We ran PBEsol on r²SCAN geometries on La in solid solution in Mo$_3$Si (Pm-3n, No. 223) (chemical potentials bounded by the elemental phases or spontaneous vacancy formation, competing compounds not considered) (remark: the same calculation in r2SCAN missed its lab check) and found that its equilibrium E$_a$ for Mo-vacancy-assisted diffusion from the ground-state site, Mo-rich is 4.23 eV and its activation energy for Mo-vacancy-mediated diffusion at equilibrium under Si-rich conditions, referenced to the most stable site is 3.73 eV. When Y in solid solution in MoSi$_2$ (I4/mmm, No. 139) (chemical potentials bounded by the elemental phases or spontaneous vacancy formation, competing compounds not considered) is calculated with RPBE on r²SCAN geometries (remark: the same calculation in r2SCAN missed its lab check; may not be converged with the cell's size; this route is in doubt), the equilibrium E$_a$ for Mo-vacancy-assisted diffusion from the ground-state site, Mo-rich is 9.65 eV and the activation energy for Mo-vacancy-mediated diffusion at equilibrium under Si-rich conditions, referenced to the most stable site is 7.20 eV.